Al (Fm-3m, no. 225), (111) cleavage with Os replacing Al atoms at the fracture plane, 3.63 Os per nm² or 1 per 4 primitive cells of the plane, neutral cell, cut between atomic planes 2.30 Å apart by r²SCAN+rVV10 on r²SCAN geometries (remark: not checked against measurements) => relaxed work of separation (both faces together) 2.52 J/m²
Rh (Fm-3m, no. 225), (111) cleavage with Al replacing Rh atoms at the fracture plane, 4.0 Al per nm² or 1 per 4 primitive cells of the plane, neutral cell, cut between atomic planes 2.19 Å apart by PBEsol on rescaled r²SCAN geometries (remark: not checked against measurements) => relaxed work of separation (both faces together) 4.80 J/m²
Cu (Fm-3m, no. 225), (111) cleavage with In replacing Cu atoms at the fracture plane, 4.52 In per nm² or 1 per 4 primitive cells of the plane, neutral cell, cut between atomic planes 2.06 Å apart by RPBE on rescaled r²SCAN geometries (remark: not checked against measurements) => relaxed work of separation (both faces together) 1.491 J/m²
Co (P63/mmc, no. 194), (0001) cleavage with Al replacing Co atoms at the fracture plane, 4.78 Al per nm² or 1 per 4 primitive cells of the plane, neutral cell, cut between atomic planes 1.98 Å apart by RPBE on rescaled PBEsol geometries (remark: not checked against measurements) => relaxed work of separation (both faces together) 3.47 J/m²